amorphous InGaZnO4 with 6.9 OH/nm², band of the rock of CH3 bonded to C (mixed with the rock of CH2 bonded to C and N; the higher in wavenumber of 2 such; one mode per cell) at the reacting site before the step O-H* + O-SiH2(NEt2)* → (O)2SiH2* + HNEt2 (earlier: SiH2(NEt2)2 binds at O-H and loses NEt2 as HNEt2), 1.2 nm² cell by r²SCAN+rVV10 (remark: one small patch, and a learned potential made the glass) -> assigned motion's contribution to the vibrational band 46 %
β-Si3N4(0001) with 6.0 NH2 and 6.0 NH per nm², band of the bend of CH bonded to two C and Ru (mixed with the C-C stretch of CH bonded to two C and Ru; the 3rd highest in wavenumber of 4 such; 3 modes per cell) at the reacting site after the step N-H* + Ru(EtCp)(dmpd) → N-Ru(EtCp)* + Hdmpd (dmpd = 2,4-dimethylpentadienyl), 1.5 nm² cell by r²SCAN+rVV10 (remark: the product may have lower forms) -> assigned motion's contribution to the vibrational band 55 %
AlN(10-10) with NH2 and H coadsorbed one per site on all first-layer Al and N atoms respectively, band of the antisymmetric Al-N stretch of NH bonded to three Al (one mode per cell) at the reacting site after the step N-H* + HfCl4 → N-HfCl3* + HCl, 0.9 nm² cell by r²SCAN+rVV10 (remark: noisy force constants; the product may have lower forms; less sure, as it couples to atoms that were held) -> assigned motion's contribution to the vibrational band 75 %
α-cristobalite SiO2(101) with a single-silanol density of 4.9 nm⁻², band of the bend of OH bonded to Hf (mixed with the Hf-O stretch of OH bonded to Hf; torsion of OH bonded to Si; the lower in wavenumber of 2 such; one mode per cell) at the reacting site before the step O-HfCl(OH)2* + H2O → O-Hf(OH)3* + HCl (earlier: HfCl4 binds at O-H and loses Cl as HCl, then H2O replaces the grafted group's Cl with OH, releasing HCl (twice)), 1.6 nm² cell by r²SCAN+rVV10 -> assigned motion's contribution to the vibrational band 59 %
bare Ir(111), band of the skeletal bend at N bonded to two C and two Ir (mixed with the rock of CH3 bonded to N; the highest in wavenumber of 3 such; one mode per cell) at the reacting site before the step SiMe3* → SiMe2* + Me* (earlier: SiMe3(NMe2) dissociates at its bond to NMe2), 1.0 nm² cell by r²SCAN+rVV10 -> assigned motion's contribution to the vibrational band 53 %